Calculated properties

Within HSE06, Hf on Al's site next to Ti on Al's site in wurtzite AlN (P63mc) (charge -1, spin 3/2, about C1 symmetry, nucleus: Al with 4 N at 1.85 to 1.92 Å, 2.93 Å from the atom with the most spin) (remark: the ground state is unsure) is found to have a ²⁷Al quadrupolar coupling constant of -4.38 MHz, a η of 0.63, a spin-up minus spin-down electron count in the atom's Voronoi cell of 0.114 electrons, a s-orbital spin population in the atom's PAW sphere of 0.001 electrons, a PAW-sphere p spin population of the atom of 0.011 electrons and a d-orbital spin population in the atom's PAW sphere of 0.015 electrons.

A pair made of a Hf-for-Al substitution and H at an interstitial site in α-aluminum(III) oxide (R-3c) (charge -1, spin 1/2, about C1 symmetry, nucleus: Al with 6 O at 1.84 to 2.00 Å, 3.45 Å from the atom with the most spin) was studied in r2SCAN on HSE06 geometries, where its ²⁷Al quadrupolar coupling constant equals -5.21 MHz and its spin-up minus spin-down electron count in the atom's Voronoi cell equals 0.003 electrons.